Calculated properties

| crystal | theory | calculated energy band gap [eV] |
|---|---|---|
| elpasolite K2NaAlF6 | DD-RSH-CAM | 14.3 |